DFT results

When As at the P position in LiEuPSe<sub>4</sub> [#40] (As doping level: 25%) is calculated with DFT-HSE06, the density of states within about 0.4 eV of the Fermi energy is 0.004 states/eV per atom, the total spin moment m<sub>s</sub> of the cell is 28 Bohr magnetons and the largest local magnetic moment (spin contribution) is 6.961 Bohr magnetons.
We ran DFT-r2SCAN on Zr substituting for La (site 1 of 2) in LaZnSn [P63/mmc] (1 in 12) and found that its density of states within about 0.4 eV of the Fermi energy is 0.312 states/eV per atom.
We ran DFT-PBEsol on F at the O position in RuO<sub>2</sub> [#136] (substitution level 1/16) and found that its density of states within about 0.4 eV of the Fermi energy is 0.658 states/eV per atom.
We ran HISS on a neutral Se vacancy defect (Vac_Se) (next to 3 Mo) in Mo3ReS4Se4 [Pmm2] (supercell of 24 atoms) and found that its density of states within about 0.4 eV of the Fermi energy is 0.182 states/eV per atom.